formula; case; method; remark; (+3/+2) charge transition level above the a-InGaZnO₄ VBM [eV]
carbon substituting for oxygen near the interface of amorphous SiO₂ on amorphous InGaZnO₄; 2.2 Å into the amorphous InGaZnO4 from interface 2; HISS; "one site in one model; a metastable level in HSE06; includes a wider rearrangement of the stack; an unsure charge correction; the same calculation in HSE06 missed its lab check"; 1.67